Formula, Case, Theory, Remark, Result
reaction Ir(MeCp)(chd)* → Ir(MeCp)* + chd* on Ir(211) precovered with 7.7 O per nm², "1.82 nm² cell, chd: 1,3-cyclohexadiene", optB88-vdW//rev-vdW-DF2, "the same calculation in rev-vdW-DF2 missed its lab check on clean surfaces' barriers; an adsorbate's ring lies on the surface, and has nearly left its metal; an adsorbed state may be short-lived; the barrier may be far too high, as the path may not begin at the reactant's lowest pose; DFT didn't follow the whole path", activation energy from the adsorbed reactant 0.65 eV
"HCOOH* → CHOH* + O* on Ru(0001) with 1.3 2,3-dimethylbutadiene molecules per nm² preadsorbed", "1.59 nm² cell, dmbd: 2,3-dimethylbutadiene", rev-vdW-DF2, this method missed its lab check on clean surfaces' barriers, activation energy from the adsorbed reactant 0.66 eV
conversion of adsorbed Cp to adsorbed CHCHCHCHCH on Rh(100), -, RPBE//rev-vdW-DF2, -, activation energy from the adsorbed reactant 1.07 eV
C₂H₆(ads) → 2 CH₃(ads) on RuAl(110) with Al/Ru termination, -, rev-vdW-DF2, "this method missed its lab check; only an estimate, as no saddle converged", activation energy from the adsorbed reactant 2.21 eV; apparent activation energy relative to the gas-phase reactant 1.84 eV